First-principles data

* Mg7SiN6 [Ibam]: strained cells' stresses (r2SCAN) longitudinal modulus used as AMSET input 250 GPa
* Sr4BiAsO [I4mm]: strained cells' stresses (r2SCAN+rVV10) longitudinal modulus used as AMSET input 85 GPa
* BiS2 (bismuth disulfide) [C2/m]: strained cells' stresses (r2SCAN+rVV10) longitudinal modulus used as AMSET input 66 GPa
* ilmenite-type sodium metabismuthate, temperature: 600, carriers: holes, doping: 19: r²SCAN longitudinal modulus used as AMSET input 110 GPa
* titanium tin oxide TiSn9O20 [C2/m]: strained cells' stresses (r2SCAN) longitudinal modulus used as AMSET input 343 GPa
* Cu2Ga2Te3S [C2]: strained cells' stresses (r2SCAN) longitudinal modulus used as AMSET input 101 GPa
* ordered CdSe0.5S0.5 [I-42d], temperature: 300, bands: hse06, carriers: electrons, doping: 19: strained cells' stresses (r2SCAN+rVV10) longitudinal modulus used as AMSET input 79 GPa
* CdZn4Te5 [P3m1]: strained cells' stresses (r2SCAN) longitudinal modulus used as AMSET input 76 GPa
* BaPo (barium polonide) [Fm-3m]: strained cells' stresses (r2SCAN) longitudinal modulus used as AMSET input 49 GPa
* ordered SrSe0.5S0.5 [R-3m]: strained cells' stresses (r2SCAN) longitudinal modulus used as AMSET input 92 GPa
* HgAlSbTe [R3m]: strained cells' stresses (r2SCAN+rVV10) longitudinal modulus used as AMSET input 79 GPa
* NbSe2Cl2 [P-1]: strained cells' stresses (r2SCAN+rVV10) longitudinal modulus used as AMSET input 53 GPa
* beta-potassium silyl: strained cells' stresses (r2SCAN+rVV10) longitudinal modulus used as AMSET input 30 GPa
* Cu2BeGeTe4 [I-4]: strained cells' stresses (r2SCAN+rVV10) longitudinal modulus used as AMSET input 101 GPa
* Cu2AlBSe4 [I-4]: strained cells' stresses (r2SCAN+rVV10) longitudinal modulus used as AMSET input 140 GPa
* silver cadmium aluminum sulfide AgCd2AlS4 [I-42m]: strained cells' stresses (r2SCAN+rVV10) longitudinal modulus used as AMSET input 91 GPa
* sodium lutetium telluride NaLuTe2 [R-3m]: strained cells' stresses (r2SCAN+rVV10) longitudinal modulus used as AMSET input 67 GPa